Simulation summary

Q: What does r²SCAN give for AgZn<sub>5</sub>C<sub>3</sub> (Pmc2<sub>1</sub>, no. 26)?
A: The formation energy is 0.01 eV per atom.

Task: estimate the r2SCAN+U result for InTiF<sub>4</sub> (Pnma, no. 62).
Answer: formation energy -3.07 eV per atom

Q: What does r²SCAN give for Ca<sub>3</sub>TiOS<sub>4</sub> (Pnnm, no. 58)?
A: The formation energy is -2.30 eV per atom.

Q: What does r2SCAN+U+rVV10 give for NiPd<sub>3</sub>O<sub>4</sub> (P2/m, no. 10)?
A: The formation energy is -0.71 eV per atom.

Task: estimate the r2SCAN+rVV10 result for RhC<sub>2</sub>O<sub>5</sub> (P1, no. 1).
Answer: formation energy -1.14 eV per atom

Q: What does r²SCAN give for NiMnTi2N4 (Pmm2)?
A: The formation energy is -1.03 eV per atom.

Q: What does PBEsol give for Ti<sub>6</sub>MnSb (Pm-3, no. 200)?
A: The formation energy is -0.19 eV per atom.

Task: estimate the LDA result for VPd<sub>2</sub>Au (I4/mmm, no. 139).
Answer: formation energy -0.23 eV per atom

Task: estimate the r2SCAN+rVV10 result for MgPdBi<sub>2</sub> (Cmce, no. 64).
Answer: formation energy -0.27 eV per atom

Q: What does r2SCAN+rVV10 give for Hf3Te5 (R-3m)?
A: The formation energy is -0.83 eV per atom.

Q: What does r²SCAN give for SiO (P21)?
A: The formation energy is -2.18 eV per atom.
When SiO (amorphous) is measured, the formation enthalpy is -103 kcal/mol.

Task: estimate the r2SCAN+D4 result for Sb<sub>2</sub>Po<sub>2</sub>S (R-3m, no. 166).
Answer: formation energy -0.12 eV per atom

Task: estimate the r2SCAN+rVV10 result for CuRu<sub>2</sub>OI<sub>6</sub> (C2/m, no. 12).
Answer: formation energy -0.28 eV per atom

Q: What does r²SCAN give for W<sub>9</sub>C (Amm2, no. 38)?
A: The formation energy is 0.03 eV per atom.

Task: estimate the r2SCAN+rVV10 result for Cu<sub>2</sub>SnPS<sub>4</sub>F (P2<sub>1</sub>, no. 4).
Answer: formation energy -0.70 eV per atom

Task: estimate the r²SCAN result for Zr3Co3GaSi2 (P-62m).
Answer: formation energy -0.69 eV per atom